Simulation summary

crystal  space group  system  functional  lattice parameter a [Å]  lattice parameter c [Å]  average distance from the dopant site to its 3 nearest neighbors [Å]  lattice volume change on a per-atom basis [%]
Al₂Se₂Te  #109  substitutional chlorine on the selenium site, 1 of 16 replaced  r2SCAN  7.330  10.81  3.033  0.326